Y2Sc3N5 (#12), neutral nitrogen on the scandium site (N_Sc) (site 2 of 2), 30-atom cell, from the pure elements by GGA-PBEsol → defect formation energy 8.76 eV
ordered In0.5GaAl0.5O3 (#146), neutral aluminum on the indium site (Al_In), 40-atom cell, from the pure elements by RPBE (remark: doubtful: it includes the strain energy of another functional's geometry) → defect formation energy -3.85 eV
rock salt InN, neutral nitrogen vacancy (V_N), 32-atom cell, N-rich by PBE+D3(BJ) (remark: doubtful: it includes the strain energy of another functional's geometry) → defect formation energy 1.28 eV
SnPtSSe3 (Pm), neutral O interstitial, 24-atom cell, from the pure elements by SevenNet-l3i5 (machine-learned potential) (remark: doubtful: it includes the strain energy of another functional's geometry) → defect formation energy -0.79 eV